When delta-SnAu in P6$_{3}$/mmc, #194 is calculated with DFT (PBEsol), the ΔE$_{f}$ is -0.21 eV atom⁻¹. Experimentally, it has a formation enthalpy of -30.5 kJ/mol, or -0.158 eV/atom (hexagonal, 298 K).
When rhombohedral Cu$_{2}$NiMoO$_{6}$ in R3, #146 is calculated with DFT (PBEsol), the ΔE$_{f}$ is -1.12 eV atom⁻¹.
We ran OFR2 on rhombohedral BaRh$_{2}$Sn in R$\bar{3}$m, #166 (remark: doubtful: it includes the strain energy of another functional's geometry) and found that its ΔE$_{f}$ is -0.44 eV atom⁻¹.
We ran DFT-LDA on tetragonal BaTa$_{4}$S$_{6}$ in P4/mmm, #123 (remark: doubtful: it includes the strain energy of another functional's geometry) and found that its ΔE$_{f}$ is -1.18 eV atom⁻¹.
When BeZn3TeS3 in Imm2 (Cm order with 42% unlike pairs) is calculated with rSCAN, the ΔE$_{f}$ is -0.85 eV atom⁻¹.
When Zr2InGe in P4/mmm is calculated with r2SCAN meta-GGA, the ΔE$_{f}$ is -0.51 eV atom⁻¹.
We ran HSE06 hybrid DFT on monoclinic Pb$_{3}$CdSSe$_{3}$ in Cm, #8 and found that its ΔE$_{f}$ is -0.59 eV atom⁻¹.
We ran PET-OMAD-S (machine-learned potential) on InGa3As3Sb in P3m1 and found that its ΔE$_{f}$ is -0.20 eV atom⁻¹.
We ran MS-PBEl on Pd2BiTe in P-6m2 (remark: doubtful: it includes the strain energy of another functional's geometry) and found that its ΔE$_{f}$ is -0.39 eV atom⁻¹.
We ran SOGGA on hexagonal MgZr$_{3}$C$_{2}$ in P6$_{3}$/mmc, #194 and found that its ΔE$_{f}$ is -0.66 eV atom⁻¹.
We ran r2SCAN+rVV10 on tetragonal Sc$_{5}$RuPd$_{4}$ in P4/mmm, #123 and found that its ΔE$_{f}$ is -0.89 eV atom⁻¹.
We ran vdW-DF-C09 on Hf2TaZrS8 in P3m1 and found that its ΔE$_{f}$ is -1.76 eV atom⁻¹.
When tetragonal Mn$_{3}$Co$_{4}$Ge in P4/mmm, #123 is calculated with SevenNet-l3i5 (machine-learned potential) (remark: doubtful: it relaxed to a cell whose proportions differ from the given one's by over 8%), the ΔE$_{f}$ is -0.07 eV atom⁻¹.
When orthorhombic TiIr$_{2}$B$_{4}$ in Immm, #71 is calculated with r2SCAN meta-GGA, the ΔE$_{f}$ is -0.53 eV atom⁻¹.
When triclinic ordered HgGe$_{0.5}$Si$_{0.5}$As$_{2}$ in P1, #1 is calculated with r2SCAN meta-GGA (remark: doubtful: it includes the strain energy of another functional's geometry), the ΔE$_{f}$ is 0.06 eV atom⁻¹.
We ran r2SCAN meta-GGA on hexagonal ordered PbS$_{0.125}$Se$_{0.875}$ in P$\bar{6}$m2, #187 and found that its ΔE$_{f}$ is -0.56 eV atom⁻¹.
We ran vdW-DF on rhombohedral Cd$_{7}$STe$_{6}$ in R3m, #160 (remark: doubtful: it includes the strain energy of another functional's geometry) and found that its ΔE$_{f}$ is -0.46 eV atom⁻¹.
We ran rev-vdW-DF2 on monoclinic PtSi$_{2}$O$_{4}$ in P2$_{1}$/c, #14 and found that its ΔE$_{f}$ is -1.64 eV atom⁻¹.
When monoclinic MnWSe$_{4}$ in P2/c, #13 is calculated with DFT (PBEsol), the ΔE$_{f}$ is -0.31 eV atom⁻¹.
When LaVSe4 in I41/a is calculated with DFT (PBEsol), the ΔE$_{f}$ is -0.99 eV atom⁻¹.
We ran WC on rhombohedral V$_{2}$Mn$_{3}$CoGe$_{2}$ in R3m, #160 (remark: doubtful: it includes the strain energy of another functional's geometry) and found that its ΔE$_{f}$ is -0.34 eV atom⁻¹.
We ran rev-vdW-DF2 on trigonal ordered MoS$_{0.5}$Te$_{1.5}$ in P3m1, #156 (P3m1 chemical order, 18% hetero-pairs) and found that its ΔE$_{f}$ is -0.40 eV atom⁻¹.
When monoclinic ordered Si$_{0.125}$Ge$_{0.875}$ in Cm, #8 is calculated with DFT (PBEsol), the ΔE$_{f}$ is 0.02 eV atom⁻¹.
We ran vdW-DF-cx on rhombohedral Bi$_{2}$Sn$_{3}$P$_{6}$ in R3m, #160 (remark: doubtful: it includes the strain energy of another functional's geometry) and found that its ΔE$_{f}$ is 0.03 eV atom⁻¹.